| crystal | symmetry | system | theory | remark | result |
|---|---|---|---|---|---|
| cubic Li2RhGa | F-43m | (001)-plane biaxial strain: -3% | GGA-PBEsol | doubtful | strain energy per atom 7.221 meV per atom |
| orthorhombic TiOHCl | Pmm2 | (001)-plane biaxial strain: -1.6% | DFT-LDA | doubtful | strain energy per atom 4.818 meV per atom; average in-plane stress (σ_xx + σ_yy)/2 (tensile > 0) -4.465 GPa |
| trigonal Cs2TiF6 | P-3m1 | +1.2% uniaxial strain parallel to [1-100] | PET-OMat-S+D3(BJ) (machine-learned potential) | - | strain energy per atom 0.250 meV per atom; σ (uniaxial, tension positive) 0.363 GPa |
| orthorhombic AuBiNb2O6 | Pmm2 | (100)-plane biaxial strain: -4.5% | PET-MAD-S 1.6 (machine-learned potential) | - | strain energy per atom 25.58 meV per atom; average in-plane stress (σ_xx + σ_yy)/2 (tensile > 0) -7.204 GPa |
| hexagonal YCd2 | P6/mmm | (11-20)-plane biaxial strain: +3% | PET-MAD-S 1.6 (machine-learned potential) | - | strain energy per atom 13.05 meV per atom; average in-plane stress (σ_xx + σ_yy)/2 (tensile > 0) 2.708 GPa |
| 2H-WSe2 | - | +2.4% (0001) biaxial strain, out-of-plane dimension fixed | vdW-DF-C09 | - | strain energy per atom 16.25 meV per atom; average in-plane stress (σ_xx + σ_yy)/2 (tensile > 0) 5.064 GPa |
| antifluorite Na2Te | - | +1.6% uniaxial strain parallel to [111] | MACE-MPA-0+D3(BJ) (machine-learned potential) | - | strain energy per atom 0.799 meV per atom; σ (uniaxial, tension positive) 0.527 GPa |
| cubic perovskite SrNbO3 | Pm-3m | -1.5% uniaxial strain along [110] | GGA-PBE | - | strain energy per atom 1.645 meV per atom; σ (uniaxial, tension positive) -2.678 GPa |
| SiGe | P63/mmc | -1.2% uniaxial strain along [11-20] | GGA-PBEsol | - | strain energy per atom 1.484 meV per atom; σ (uniaxial, tension positive) -1.820 GPa |
| InGa2AlAs4 | R3m | -3% uniaxial strain along [0001], other dimensions held | GGA-PBE | - | strain energy per atom 9.133 meV per atom; σ (uniaxial, tension positive) -3.872 GPa |
| trigonal ScGe2SbTe5 | P3m1 | (0001)-plane biaxial strain: +1% | rev-vdW-DF2 | - | strain energy per atom 1.393 meV per atom; average in-plane stress (σ_xx + σ_yy)/2 (tensile > 0) 0.790 GPa |
| orthorhombic GeSiO4 | Cmmm | (001)-plane biaxial strain: +0.8% | rigid-ion Morse (force field) | - | strain energy per atom 1.619 meV per atom; average in-plane stress (σ_xx + σ_yy)/2 (tensile > 0) 3.578 GPa |
| orthorhombic In2GaP2As | Imm2 | (001)-plane biaxial strain: +0.75% | PET-MAD-S 1.6+D3(BJ) (machine-learned potential) | - | strain energy per atom 0.766 meV per atom; average in-plane stress (σ_xx + σ_yy)/2 (tensile > 0) 0.665 GPa |
| Bi2InSbTe6 | - | 2D form, +0.5% equibiaxial in-plane strain | GGA-PBE | - | strain energy per atom 0.223 meV per atom; average in-plane stress σ_2D (+ tensile, − compressive) 0.325 N/m |
| Ga3AlSb2As2 | Pmm2 | +2% biaxial strain in the (100) plane | GGA-PBEsol | - | strain energy per atom 7.392 meV per atom; average in-plane stress (σ_xx + σ_yy)/2 (tensile > 0) 2.262 GPa |
| Sc5Al2N7 | R-3m | +1% uniaxial strain along [0001] | PET-MAD-S 1.6 (machine-learned potential) | - | strain energy per atom 1.398 meV per atom; σ (uniaxial, tension positive) 4.399 GPa |
| arsenopyrite FeAsS | - | +6.75% [100]/[010] shear strain | WC | - | strain energy per atom 27.90 meV per atom; stress in shear 9.264 GPa |
| In3GaP4 | P-43m | -2.4% uniaxial strain along [110] | PET-OMat-S (machine-learned potential) | - | strain energy per atom 4.259 meV per atom; σ (uniaxial, tension positive) -2.292 GPa |
| trigonal GeSi2 | P3m1 | -3% uniaxial strain parallel to [0001] | GFN1-xTB (tight binding) | - | strain energy per atom 8.488 meV per atom; σ (uniaxial, tension positive) -3.977 GPa |
| orthorhombic InGa4As5 | Imm2 | (001)-plane biaxial strain: +1% | AM05 | - | strain energy per atom 1.542 meV per atom; average in-plane stress (σ_xx + σ_yy)/2 (tensile > 0) 0.985 GPa |
| trigonal Hg2SSe | P3m1 | +2% uniaxial strain parallel to [0001] | vdW-DF | - | strain energy per atom 1.861 meV per atom; σ (uniaxial, tension positive) 1.016 GPa |
| cubic perovskite CsPbBr3 | - | uniaxial [110] strain of +3%, laterally clamped | PBE+D3(BJ) | - | strain energy per atom 3.632 meV per atom; σ (uniaxial, tension positive) 0.897 GPa |
| monoclinic Ge3Si | C2/m | +3% uniaxial strain parallel to [001] | MACE-MPA-0 (machine-learned potential) | - | strain energy per atom 7.061 meV per atom; σ (uniaxial, tension positive) 3.305 GPa |
| tetragonal Ti2HfCN2 | I4/mmm | uniaxial [001] strain of -4.5%, laterally clamped | MACE-MPA-0 (machine-learned potential) | - | strain energy per atom 45.01 meV per atom; σ (uniaxial, tension positive) -32.79 GPa |
| wurtzite GaSb | P63mc | (10-10)-plane biaxial strain: -3% | PET-OMAD-S (machine-learned potential) | - | strain energy per atom 15.85 meV per atom; average in-plane stress (σ_xx + σ_yy)/2 (tensile > 0) -3.062 GPa |
| high quartz (SiO2) | - | +2% uniaxial strain parallel to [0001] | PET-OMAD-S (machine-learned potential) | - | strain energy per atom 1.710 meV per atom; σ (uniaxial, tension positive) 2.003 GPa |
| monoclinic GaAlAsP | Cm | +3% uniaxial strain parallel to [100] | GFN1-xTB (tight binding) | - | strain energy per atom 5.448 meV per atom; σ (uniaxial, tension positive) 2.586 GPa |
| orthorhombic Hf3ZrO8 | Pmm2 | (100)-plane biaxial strain: -0.8% | GGA-PBEsol | - | strain energy per atom 1.546 meV per atom; average in-plane stress (σ_xx + σ_yy)/2 (tensile > 0) -2.648 GPa |
| trigonal InGa2N3 | P3m1 | -1.2% uniaxial strain parallel to [1-100] | GFN1-xTB (tight binding) | - | strain energy per atom 0.730 meV per atom; σ (uniaxial, tension positive) -1.379 GPa |
| anatase TiO2 | I41/amd | +2% uniaxial strain along [001] | PET-OMAD-S (machine-learned potential) | - | strain energy per atom 1.514 meV per atom; σ (uniaxial, tension positive) 2.140 GPa |
| α-LiAlO2 | - | -0.5% uniaxial strain parallel to [0001] | GGA-PBEsol | - | strain energy per atom 0.119 meV per atom; σ (uniaxial, tension positive) -1.159 GPa |
| MnFePtNi | Pmmm | -2.4% biaxial strain in the (001) plane | PET-OMat-S (machine-learned potential) | - | strain energy per atom 17.89 meV per atom; average in-plane stress (σ_xx + σ_yy)/2 (tensile > 0) -11.61 GPa |